Computed values

Formula  Space group  System  Functional  Workfunction [eV]
TaRu<sub>3</sub>(0001) slab  No. 166  t<sub>film</sub> = 21.9 Å  r2SCAN  4.58